Calculated properties

| Compound | Space group | Case | Functional | Result |
|---|---|---|---|---|
| tetragonal WFe$_2$Pt | No. 119 | - | DFT-r2SCAN | colour CIELAB (L*) 79; colour CIELAB (a*) 1; colour CIELAB (b*) -2; colour CIELAB (C*) 2 |
| tetragonal BaFe$_4$Sb$_2$O$_{12}$ | No. 87 | - | r2SCAN+U shifted to the HSE06 gap | refractive index at long wavelengths 2.04; electronic permittivity 4.16; refractive index at 589 nm 2.11; birefringence at long wavelengths 0.076; birefringence at 589 nm 0.086; Abbe number 19 |
| NaPr2IrO6 | P21/c | - | DFT-r2SCAN | largest spin moment within a sphere without 4f moments 0.83 μB; best other order less best altermagnet -12 meV per magnetic atom |
| tetragonal AgZn$_2$AlO$_4$ | No. 121 | - | DFT-r2SCAN | mean Bader charge (Ag) 0.58 e; mean Bader charge (Zn) 1.30 e; mean Bader charge (Al) 2.55 e; mean Bader charge (O) -1.43 e |
| Eu2GeSe4 | P21/m | 151Eu Mössbauer spectrum | r2SCAN+rVV10 | mean isomer shift against EuF3 -12.8 mm/s |
| C₂₂H₁₆AgN₂O₈S₈ | #2 | - | r2SCAN+rVV10 | wavelength (dip in reflectance) 690 nm; reflectance (dip in reflectance) 6 % |
| tetragonal Mg$_3$Ag$_4$Al | No. 139 | - | DFT-r2SCAN | volume 17 Å³/atom |
| orthorhombic BaCuTiSe$_3$ | No. 63 | - | DFT-r2SCAN | net magnetic moment 0.2 μB/atom |
| tetragonal CsIr$_2$Sb$_2$ | No. 139 | - | r2SCAN+rVV10 | quadrupole coupling size (Sb) 149 MHz; highest NQR line (Sb) 44.7 MHz |
| tetragonal Fr$_2$GeCl$_4$ | No. 139 | - | r2SCAN+rVV10 shifted to the HSE06 gap | refractive index at long wavelengths 2.00; electronic permittivity 4.01; refractive index at 589 nm 2.32; birefringence at long wavelengths 0.186; birefringence at 589 nm 0.553; onset of direct absorption at 1 per μm 2.20 eV |
| RbMgCl3·6H2O | C2/c | - | r2SCAN shifted to the HSE06 gap | refractive index at 589 nm (along a) 1.50; refractive index at 589 nm (along c) 1.51; refractive index at 589 nm (along b) 1.52 |
| tetragonal Fr$_2$AmBr$_4$ | No. 139 | - | r2SCAN+rVV10 | magnetisation 0.26 T |